Calculated properties

PBE run on VHfPTe2, nanosheet finished: mean distance to the nearest neighbour = 2.605 Å, height between the outermost atoms = 6.497 Å, lattice constant a = 3.679 Å, lattice constant b = 6.416 Å, mean distance from the V site to its 6 nearest neighbours = 2.627 Å
PBE run on PdPtGeSi (space group Pmn21), on the lattice of PdNiGeSi finished: mean distance to the nearest neighbour = 2.441 Å, mean distance from the Pt site to its 9 nearest neighbours = 2.605 Å
PBE run on Si2C3 (space group I-4m2), +5.4% shear strain between [110] and [001] finished: mean distance to the nearest neighbour = 1.788 Å, shortest distance from C to its first shell of neighbours = 1.651 Å, longest distance from C to its first shell of neighbours = 1.889 Å
PBE+D3(BJ) run on HfVS4 (space group P-6m2), in the MoVS4 lattice finished: mean distance to the nearest neighbour = 2.401 Å, mean distance from the Hf site to its 6 nearest neighbours = 2.466 Å
PBE run on HfWN (space group Cm), sheared by +3.38% between the [100] and [001] axes finished: mean distance to the nearest neighbour = 2.130 Å, shortest distance from W to its first shell of neighbours = 2.088 Å, longest distance from W to its first shell of neighbours = 2.220 Å
PBE run on NaAsSSe (space group R3m), in the NaSbSSe lattice finished: mean distance to the nearest neighbour = 2.801 Å, mean distance from the As site to its 6 nearest neighbours = 2.753 Å
PBEsol run on LuYAl2O6 (space group P-3m1), in the LaYAl2O6 lattice finished: mean distance to the nearest neighbour = 1.968 Å, mean distance from the Lu site to its 6 nearest neighbours = 2.276 Å
LDA run on AsSbSTe2, nanosheet, strained +1.6% along both in-plane axes finished: mean distance to the nearest neighbour = 2.783 Å, height between the outermost atoms = 6.736 Å, shortest distance from Sb to its first shell of neighbours = 2.668 Å, longest distance from Sb to its first shell of neighbours = 2.668 Å